{"compound": "SnNiSb", "space_group": "#166", "method": "DFT (r2SCAN)", "mean density of states in a window of roughly ±0.4 eV centred on EF [states/eV per atom]": 0.485}